Q: What does r2SCAN+U give for Li₄PbMnO₆ in C2, No. 5?
A: The E_form is -1.9 eV atom⁻¹.

Q: What does r²SCAN give for CuGa₂AsSe₂ in I4̄m2, No. 119?
A: The E_form is -0.5 eV atom⁻¹.

Task: estimate the r²SCAN result for MgMnGe in P4/nmm, No. 129.
Answer: E_form -0.3 eV atom⁻¹

Q: What does PBE0 give for BiGaTeO₆ in P312, No. 149?
A: The E_form is -1.4 eV atom⁻¹.

Q: What does r²SCAN give for K₂Ta₃Cl₉ in P1̄, No. 2 (non-spin-polarized)?
A: The E_form is -1.8 eV atom⁻¹.

Q: What does r²SCAN give for nordenskiöldine (CaSn(BO₃)₂)?
A: The E_form is -2.6 eV atom⁻¹.

Task: estimate the HSE result for Tl₂Cu₂ZrTe₄ in C222, No. 21.
Answer: E_form -0.6 eV atom⁻¹

Task: estimate the r2SCAN+U result for CaLaCrVO₆ in Pc, No. 7.
Answer: E_form -3.1 eV atom⁻¹